Computed values

formula; space group; system; functional; result
NbSiC₂; P6₃mc, no. 186; 16 GPa; DFT-PBE; electronic DOS g(EF) 0.427 states/eV per atom
AlWNb; P6̄m2, no. 187; -; DFT-PBE; "electronic DOS g(EF) 0.676 states/eV per atom; average vF 4.399 10⁵ m/s"
TiScN₂; P4/mmm, no. 123; -; DFT (LDA); "electronic DOS g(EF) 0.278 states/eV per atom; average vF 6.700 10⁵ m/s; VRH shear modulus G 199.8 GPa; Hill Young's modulus EH 480.8 GPa; C11 523.1 GPa; C12 163.5 GPa"
PtTaS₄; P2/m, no. 10; -; PBE+D3(BJ); electronic DOS g(EF) 0.651 states/eV per atom
ScSrC₄; C2/m, no. 12; -; DFT-r2SCAN; electronic DOS g(EF) 0.179 states/eV per atom
Ti₅CN₄; I4/m, no. 87; -; DFT-PBE; electronic DOS g(EF) 0.377 states/eV per atom
CuZnO₂; P4/mmm, no. 123; fixed ZnCdO₂ cell; DFT-r2SCAN; "electronic DOS g(EF) 0.245 states/eV per atom; average vF 4.421 10⁵ m/s; spin polarization P close to the Fermi level -99.35 %; highest spin moment of any atom 0.620 Bohr magnetons"
SnGe; P6₃mc, no. 186; 1.5 GPa; DFT-PBE; electronic DOS g(EF) 0.017 states/eV per atom
Zn₂CuMgO₄; P4̄2m, no. 111; -; DFT-PBEsol; "electronic DOS g(EF) 0.790 states/eV per atom; spin polarization P close to the Fermi level -99.98 %; highest spin moment of any atom 0.560 Bohr magnetons"
Ga₃AsSb₂; P3m1, no. 156; -; PW91; electronic DOS g(EF) 0.033 states/eV per atom
SnNbC₂; P4̄m2, no. 115; -; DFT-r2SCAN; "electronic DOS g(EF) 0.489 states/eV per atom; average vF 4.428 10⁵ m/s"
BiO₂; Fm3̄m, no. 225; -; DFT-PBEsol; "electronic DOS g(EF) 0.689 states/eV per atom; average vF 2.856 10⁵ m/s; VRH shear modulus G 50.43 GPa; Hill Young's modulus EH 136.4 GPa; C11 265.1 GPa; C12 98.48 GPa"